Calculated properties

[r²SCAN on r²SCAN+rVV10 geometries] 2H-MoTe2 (P63/mmc) with V on 12.5% of the Mo sites (1.6×10²¹ cm⁻³), bulk layered crystal, periodic array of neutral dopants, at the undoped r2SCAN+rVV10 lattice (remark: not checked against measurements): change from spin-orbit coupling in the Fermi level's depth in the band (undoped host with as many holes in rigid bands) = -0.008 eV
[DFT-r2SCAN] ZnO (space group P63mc) with 1.39% Lu occupancy of the Zn sites (5.9×10²⁰ Lu atoms per cm³), neutral dopants in a periodic supercell, undoped r2SCAN lattice parameters (remark: not checked against measurements): change from spin-orbit coupling in the Fermi level's depth in the band (undoped host with as many electrons in rigid bands) = 0.000 eV
[DFT-r2SCAN] cubic BN (F-43m) doped with O on 1.56% of the N sites (1.3×10²¹ cm⁻³), neutral dopants in a periodic supercell, undoped r2SCAN lattice parameters (remark: not checked against measurements): change from spin-orbit coupling in the Fermi level's depth in the band (undoped host with as many electrons in rigid bands) = 0.000 eV
[DFT-r2SCAN] InSb (F-43m) with Te on 1.56% of the Sb sites (2.3×10²⁰ cm⁻³), periodic array of neutral dopants, at the undoped r2SCAN+rVV10 lattice (remark: not checked against measurements): change from spin-orbit coupling in the Fermi level's depth in the band (undoped host with as many electrons in rigid bands) = -0.123 eV